Calculated properties

tungsten substituting for selenium in a free-standing 2H Janus WSSe single layer / rev-vdW-DF2 / charge state with the lowest formation energy at midgap E_F: 0.00 e
tetragonal ZrO2 in P42/nmc with non-compensating O vacancies at 6.25% of the O sites, stress-free, Zr32O60 cell / r2SCAN+rVV10 (remark: not checked against measurements) / calculated VBM–CBM gap (counting any defect levels): 0.99 eV
wurtzite-structure ZnO containing 4.17 at.% sodium and 4.17 at.% yttrium relative to total cations, stress-free, one quasi-random Zn44Na2Y2O48 cell / r2SCAN+rVV10 (remark: not checked against measurements) / longitudinal wave velocity along the c axis at constant electric displacement: 6.18 km/s
gas-phase pre-insertion complex of Al(CH3)2Cl and SiCl2 leading to Al(SiCl3)(CH3)2, singlet / PW6B95-D3(BJ)//ωB97X-D3(BJ) (remark: not checked against measurements) / ΔH_298 with respect to the isolated reactants: -87.2 kJ mol⁻¹
oxygen vacancy in TiN(001)/amorphous ZrO2/TiN(001) capacitor stack with 5.2 nm⁻² of additional oxygen, 7.8 Å from the electrode's outer plane at interface 1, in the amorphous ZrO2, at a site bonded to 3 Zr, 8.6×10¹³ per cm² / r2SCAN (remark: one site in one model; the defect moves or rebonds away from this site; includes another atom's leaving its site) / defect charge state in electronic equilibrium with the electrode: 2 e / Bader charge transfer from defect to electrode, in electrons gained by the electrode: 0.65 / smallest Zr-Zr separation across the vacancy: 3.15 Å
substrate-free ZrO2 film 6 cation layers thick, cut parallel to the (010) plane of the monoclinic P21/c crystal, with 2 × (O replaced by NH) on each face per 27 Å² cell / PBEsol on r2SCAN+rVV10 geometries (remark: not checked against measurements; sensitive to the arrangement of H) / unsigned vacuum potential jump ΔV_vac between opposite faces: 0.00 eV
2H-AlN, point defect Sn_Al, net spin 0 μB at charge +1 and 1 μB at charge 0 / DD-r2SCAN + one-dimensional multiphonon theory with HSE06 coupling (remark: one charge is never the lowest (negative U); from an extrapolated curve; near or past the s-wave limit, so it only shows fast capture; such values missed their lab check badly, and real capture can be far faster) / electron capture cross section by direct multiphonon emission at 300 K for the defect in charge state +1: 8.7e-13 cm²
Nb on W's site beside N on Se's site in free-standing monolayer 2H-WSe2 / HSE06 / charge state with the lowest formation energy at midgap E_F: -1 e / maximum stable charge state: 0.00 e / minimum stable charge state: -2 e
α-Al2O3 (R-3c), Hf on Al's site, neutral, 1 unpaired electron / HSE06 (remark: the force constants are rough) / smallest eigenvalue of the on-site force-constant matrix of Hf: 19.3 eV/Å² / on-site IFC of Hf (intermediate axis): 29.1 eV/Å² / Hf self-force constant along the stiffest principal axis: 33.4 eV/Å²
Na/1H-MoS2 free-standing monolayer with a four-S vacancy cluster made of two adjacent empty columns (one Na atom) / HSE06+rVV10 on r2SCAN+rVV10 geometries (remark: the same calculation in r2SCAN+rVV10 missed its lab check; a lower state that displaces an atom of the sheet isn't counted) / E_ads at the most favorable site, referenced to the isolated atom, positive for binding: 2.92 eV / energy relative to an adatom on the pristine sheet at its deepest site: -1.45 eV
gaseous GaI2⁻, singlet, anion of: gallium diiodide / ωB97X-D3(BJ) / distance from central Ga to ligand I: 2.723 Å / bond angle ∠(I–Ga–I): 99 degrees
Lu6Ni2Ga intermetallic (Immm), r2SCAN structure, axes a < b < c / r2SCAN with spin–orbit coupling / areal ballistic conductance for transport normal to the (111) plane: 0.209 ×10¹⁵ S/m²
gaseous IrF(CO)2⁻, doublet, anion of: dicarbonylfluoroiridium / ωB97X-D3(BJ) / zero-point energy: 0.477 eV / ω_min (harmonic): 76 cm-1 / highest ν_harm: 2004 cm-1
bare Pt(111), reaction [C5H14NSi]* + MoO2Cl2 → Cl* + [C5H14NSi]MoO2Cl* at a full inhibitor layer of (dimethylamino)trimethylsilane (bound by SiMe3(NMe2) → SiC5H14N* + ½ H2; 1.8 per nm²), 1.67 nm² cell / rev-vdW-DF2//r2SCAN+rVV10 (remark: not checked against measurements) / E(adsorbed products) − E(separated reactants): -0.52 eV
gas-phase reaction SiCl4(PH3) → SiCl4 + PH3 / r2SCAN-D4//PBE0-D3(BJ) (remark: not checked against measurements; a ligand is only loosely held) / DH_298 (bond dissociation enthalpy): 1.9 kJ mol⁻¹
TaN (WC-type), (11-21) twin boundary, O on N site, substituting on the most compressed N site, one solute atom per 0.66 nm² / r2SCAN (remark: not checked against measurements) / E_seg relative to a substitutional site in bulk TaN (negative if bound): -0.01 eV
dissociation of adsorbed CCHO into adsorbed CCO and H on Mo(321) / harmonic transition-state theory on RPBE//rev-vdW-DF2 / log10 of the forward rate coefficient in s⁻¹ at 200 °C: 5.9 / log10 of the forward rate coefficient in s⁻¹ at 300 °C: 7.3 / log10 of the forward rate coefficient in s⁻¹ at 400 °C: 8.2 / 300 °C reverse rate constant per site at unit coverages, log10(k/s⁻¹): 4.9
bare TiN(100) versus amorphous SiO2 with 4.1 OH per nm², initial uptake of MoO2Br2 after the inhibitor (dimethylamino)trimethylsilane (100 Pa; a layer with a one-molecule gap in each cell wherever it stays), precursor at 10 Pa / transition-state theory on r2SCAN+rVV10 (no better than guessing on published processes) (remark: this method missed its lab check on sticking probabilities; first steps on ideal surfaces, not a film's selectivity; one patch of a glass that a learned potential made; the slab has a lower form; this approach missed its lab check on selectivity) / log10 of the uptake rate ratio, TiN(100) versus SiO2, 250 °C: 6.8
hydrogenated amorphous silicon carbonitride (SiCN:H) with 39% H (modelled as Si36N22C28H54), reaction Si-C + H2O → Si-OH + H-C of one molecule with one Si-C bond, at one 1.9 Å bond picked as typical, with the attacked Si bonded to 1 N and 3 C, and the leaving C to 1 H and 3 Si at angles of 104°, 110° and 121° to the bond / r2SCAN on r2SCAN+rVV10 geometries (remark: the same calculation in r2SCAN+rVV10 missed its lab check on reaction energies; the glass is a bond-switching model) / ΔE_r with respect to the isolated gas molecule and the empty glass host (exothermic if < 0): 1.25 eV
monoclinic HfO2 (P21/c), diffusion of the N_O-V_O complex, path: the lowest for long-range travel along one line, charge -1 / r2SCAN (remark: not checked against measurements) / migration barrier: 3.25 eV
Pca2₁ HfO2 with an uncompensated oxygen-vacancy concentration of 3.12% of the O sublattice, (001) film at 0% biaxial strain, Hf32O62 cell, single domain, axis 1 the long one and 3 along the polarization as counted from fluorite / PBEsol (remark: not checked against measurements) / second-order elastic constant C11: 387 GPa / second-order elastic constant C22: 383 GPa / second-order elastic constant C33: 357 GPa / second-order elastic constant C23: 124 GPa / second-order elastic constant C13: 116 GPa / second-order elastic constant C12: 152 GPa
free-standing rock-salt (Fm-3m) MgO(210) slab with 16 cation layers, bare / LDA on r2SCAN+rVV10 geometries (remark: not checked against measurements) / surface energy per unit area (mean of both faces): 1.94 J/m^2 / energy relative to the bulk rock salt (Fm-3m) phase: 296.4 meV per cation / unsigned vacuum potential jump ΔV_vac between opposite faces: 0.00 eV
atomic Cl adsorbed on Si-terminated C54-TiSi2(111) precovered with 17.6 Ti per nm², 1.36 nm² cell / RPBE//rev-vdW-DF2 (remark: the same calculation in rev-vdW-DF2 missed its lab check on clean surfaces; the program warned about an electronic state) / binding energy to the surface (negative if bound): -4.62 eV / change in E_ads with respect to the pristine surface (positive = less strongly bound): -1.75 eV
monoclinic ZrO2, space group P21/c, with Ge substituted on 6.25% of the cation sublattice, clamped to the polar phase's (111) plane at -2% biaxial strain, in its own lowest orientation, one quasi-random Zr30Ge2O64 cell / r2SCAN+rVV10 (remark: not checked against measurements; the monoclinic phase is strongly distorted) / calculated VBM–CBM gap (counting any defect levels): 4.48 eV
the gas-phase dissociation NiF2 → NiF + F / CCSD(T)//ωB97X-D3(BJ) (remark: not checked against measurements) / BDE(0 K): 5.23 eV
rhombohedral InGaZnO4 (R3m) with Hf substituting for 11.1% of the Zn (1.4×10²¹ dopants per cm³), crystal with Ga and Zn in separate layers, periodic array of neutral dopants, at the undoped r2SCAN lattice, no spin-orbit coupling / LAK on r2SCAN geometries (remark: the same calculation in HSE06 missed its lab check) / ε_F − ε_v: 3.936 eV / blue shift of the absorption edge: 1.961 eV / electron optical effective mass: 0.626 m0 / unscreened plasma energy ħω_p: 2.45 eV
amorphous multicomponent oxide with In, Ga and Zn cations in a mole ratio of 5:1:3, Zn atom (bonded to 4 O; 2.36 Å from the defect) at interstitial H (charge -1; as a hydroxyl; nearest metals Zn at 2.4 Å, Zn at 2.4 Å, In at 2.7 Å, In at 2.7 Å and Ga at 2.7 Å) / r2SCAN (remark: such values missed their lab check; a learned potential made the glass; it may ionize in a larger cell; metals trap two of the electrons, and in HSE06 such forms are almost never as stable as charge +1) / ⁶⁷Zn quadrupolar coupling constant C_Q: -25.3 MHz / asymmetry η_Q of the quadrupole coupling tensor: 0.65
amorphous In-Zn oxide (In:Zn = 1:5), O atom (bonded to 4 Zn; 3.52 Å from the defect) at interstitial H (charge -1; as a hydroxyl; nearest metals Zn at 2.4 Å, Zn at 2.4 Å, Zn at 2.6 Å, Zn at 2.8 Å and Zn at 2.9 Å) / LAK on r2SCAN geometries (remark: such values missed their lab check; a learned potential made the glass; it may ionize in a larger cell; metals trap two of the electrons, and in HSE06 such forms are almost never as stable as charge +1; includes a lasting rearrangement of the glass) / C_Q (e²qQ/h) of ¹⁷O: 0.79 MHz
bare rutile GeO2(110) slab, etch step HBr(g) → Br (on 1 Ge) + H (on 1 O) (HBr splitting its H-Br bond, starting over Ge and O), 1.07 nm² cell / RPBE//r2SCAN+rVV10 (remark: not checked against measurements; sensitive to the slab's thickness) / product energy minus the sum of the isolated reactant energies: -0.98 eV
the gas-phase dissociation AlH2(OEt) → AlH2 + OEt / ωB97M-V//ωB97X-D3(BJ) (remark: not checked against measurements; a structure keeps a stray imaginary mode) / BDE(0 K): 4.94 eV
V + Cd system (two neutral atoms in free space), lowest electronic state found, head-on collision, by centre-of-mass energy / scalar-relativistic LDA (remark: not checked against measurements) / distance of closest approach at 1 eV: 2.056 Å / distance of closest approach at 3 eV: 1.883 Å / distance of closest approach at 10 eV: 1.625 Å / distance of closest approach at 30 eV: 1.364 Å / distance of closest approach at 100 eV: 1.073 Å / distance of closest approach at 300 eV: 0.825 Å
aqueous cleavage of the Si-O bond of SiF3-OSO2OH (a cluster model of SiO2 in sulfuric acid) by HF with H3O⁺, 3 further explicit waters, etchant at 1 mol/L, its parts already together, associative path / ωB97M-V/C-PCM//B3LYP-D4 (remark: this method missed its lab check) / reactant-complex free energy at 25 °C, referenced to the free reactants: 26.6 kJ mol⁻¹ / Gibbs energy of activation for TS1 measured from the separated reactants (Si-F formation and H transfer, 25 °C): 49.6 kJ mol⁻¹ / free energy ΔG of the reaction intermediate referenced to infinitely separated reactants (adduct, 25 °C): 20.4 kJ mol⁻¹ / Gibbs free energy of the product complex relative to the separated reactants at 25 °C: -9.1 kJ mol⁻¹